Calculated properties

| Crystal | System | Method | Remark | Result |
|---|---|---|---|---|
| ZnCl(OH) → ZnCl + OH (gas phase) | - | ωB97M-V//ωB97X-D3(BJ) | not checked against measurements | BDE(0 K) 4.12 eV |
| gas-phase dissociation Ru(CNMe)⁻ → Ru⁻ + CNMe | CNMe: methyl isocyanide | ωB97M-V//ωB97X-D3(BJ) | not checked against measurements; unsure, as CCSD(T) disagrees; an atom's spin-orbit lowering may be too small | ΔE of dissociation at 0 K 1.44 eV |